First-principles data

AlO6SbV(100) (P4_2nm, No. 102), outermost layer 3 O, subsurface AlVSb, from the bulk band edges by HSE06 → electron affinity 5.54 eV
InxV1−xN (x = 0.75) (P6_3mc, No. 186), substitutionally disordered alloy by r2SCAN → mixing energy 124.0 meV/atom, interaction parameter 1.323 eV per shared site, density 6.40 g/cm³, volume above Vegard's law 3.5 %
BeHgS2 (Pna2_1, No. 33), Li incorporated on the Hg sublattice by DD-RSH-CAM → transition level above valence band (+1/-1) 0.78 eV, transition level below conduction band (+1/-1) 2.17 eV
Ca2SrTe3 (Immm, No. 71), Sr vacancy, under the most favorable growth conditions for the defect by r2SCAN+rVV10 with HSE06 band edges → formation energy with Fermi level in mid gap 0.71 eV
pyrochlore Y2Ge2O7 (Fd-3m), Y on Ge's site by HSE06 (remark: further charges may be stable) → transition level above valence band (+1/0) 0.18 eV, transition level below conduction band (+1/0) 5.01 eV, transition level above valence band (0/-1) 0.90 eV, transition level below conduction band (0/-1) 4.28 eV
beta-BaCu4S3, S self-interstitial, under the most favorable growth conditions for the defect by r2SCAN with HSE06 band edges (remark: further charges may be stable; The perfect crystal gains by a distortion that a defect or a carrier set off in another calculation, so it is probably unstable at 0 K, and these numbers are for the undistorted form) → formation energy with Fermi level at valence band top (charge 0) 1.60 eV, formation energy with Fermi level at valence band top (charge -1) 3.07 eV, formation energy with Fermi level at valence band top (charge -2) 3.99 eV
monoclinic O2Zr (P2_1/c, No. 14), Ca incorporated on the Zr sublattice next to C incorporated on the O sublattice by PBE0 → binding energy (positive if they attract) (C_O(+1) + Ca_Zr(-2) → C_O–Ca_Zr(-1)) 0.87 eV, binding energy (positive if they attract) (C_O(0) + Ca_Zr(-2) → C_O–Ca_Zr(-2)) 0.24 eV, binding energy (positive if they attract) (C_O(-2) + Ca_Zr(-2) → C_O–Ca_Zr(-4)) -1.39 eV
As3Ga5S3 (Pmm2, No. 25), S vacancy, Wyckoff site 1b, x = 0, y = 0.5, z = 0.8, growth conditions minimizing the defect formation energy by r2SCAN with HSE06 band edges → formation energy with Fermi level in mid gap 0.88 eV